Computed values

| formula | space group | system | theory | remark | pair interaction energy E_int (negative values indicate attraction) [eV] |
|---|---|---|---|---|---|
| Au4Ca4ZrBa7 | Cm, no. 8 | middle pair | PET-OMat-S (machine-learned potential) | - | 0.004 |
| Ni7MnMg4 | C222_1, no. 20 | middle pair | HSE06 | doubtful: it includes the strain energy of another functional's geometry | 2.097 |
| Bi2Hg13Se9Te6 | Cm, no. 8 | middle pair | LDA | doubtful: it includes the strain energy of another functional's geometry | 0.148 |
| PtNi5Co2Fe8 | C2/m, no. 12 | far pair | r²SCAN+rVV10 | doubtful: it includes the strain energy of another functional's geometry | -0.018 |
| Ni5AlPt8Hf2 | Cm, no. 8 | middle pair | PET-OMat-S (machine-learned potential) | doubtful: the cells may differ in a second way, such as a distortion that only some of them made, so their differences needn't come from the stated change | 1.282 |
| Mo7CuN8 | Aem2, no. 39 | middle pair | HSE06 | doubtful: it includes the strain energy of another functional's geometry | -0.368 |
| Mg4Cd4S2AsTe5 | P1 | close pair | r²SCAN | - | -0.558 |
| Ga5SnP2As2Sb2 | Cm | middle pair | LDA | doubtful: it includes the strain energy of another functional's geometry | -0.027 |